First-principles data

Pt substituting for Ga in gallium(III) nitride (charge +1, spin 1, about Cs symmetry, nucleus: Ga with 4 N at 1.93 to 1.99 Å, 3.24 Å from the atom with the most spin, mean of 2 alike) was studied in DD-PBE0 on HSE06 geometries (remark: the ground state is unsure), where its quadrupole coupling eQVzz/h of ⁶⁹Ga equals 15.8 MHz and its net spin on the atom (in its Voronoi cell) equals 0.007 electrons.

F on O's site next to Mg on Ga's site in β-Ga2O3 (C2/m) (charge +1, spin 1/2, on the O site with 3 Ga at a mean 1.91 Å and the Ga site with 6 O at a mean 2.00 Å, about C1 symmetry, nucleus: Ga with 4 O at 1.80 to 1.92 Å, 1.92 Å from the atom with the most spin) was studied in DFT-HSE06, where its quadrupole coupling eQVzz/h of ⁶⁹Ga equals 33.7 MHz, its field-gradient asymmetry η equals 0.24, its net spin on the atom (in its Voronoi cell) equals -0.005 electrons, its net s spin on the atom (in its PAW sphere) equals -0.005 electrons, its net p spin on the atom (in its PAW sphere) equals -0.009 electrons and its net d spin on the atom (in its PAW sphere) equals 0.005 electrons.